Calculated properties

crystal, case, method, remark, "core-level Co 2p3/2 binding energy (from the Fermi level, calibrated to one measured line) [eV]"
adsorbate-free Co(0001), "surface Co atom (bonded to 9 Co, and to Si and I of the adsorbate; 0.1 Å above the adsorbate-free surface's top heavy atom; one of 2 alike) beside reacted SiI4 (split into Si (on Co) and 4 × I (on Co)), at a coverage of 1.19/nm²", r2SCAN ΔSCF on r2SCAN+rVV10 geometries, "its lab check passed, but had no case like this; its calibration, in a metal, may not carry over; other products may be lower; about the mean of a spin-split line", 778.30